Computed values

| crystal | space group | case | functional | result |
|---|---|---|---|---|
| BaPdAg2In4 | R-3m | (10-10) surface, 4.0 Å film | HSEsol | calculated bandgap 0.0 eV |
| hafnium titanium indium carbide Hf2TiInC | P4/mmm, tetragonal | neutral titanium-on-indium antisite defect, 30-atom cell | HSE06 | average DOS within approximately ±0.4 eV of the Fermi level 0.492 states/eV per atom |
| titanium nickel arsenide Ti2NiAs | P21/m, monoclinic | (0 1 0) face, 5.4 Å film | LDA | calculated bandgap 0.0 eV |
| mercury zinc sulfide HgZnS2 | Pna21, orthorhombic | arsenic-on-sulfur substitution (site 1 of 2), 1 in 16 | r²SCAN | lattice parameter a 6.878 Å; unit-cell edge length b 7.997 Å; lattice parameter c 6.598 Å; mean distance between the dopant and its 4 nearest neighbours 2.471 Å; per-atom volume change ΔV/V_0 0.728 % |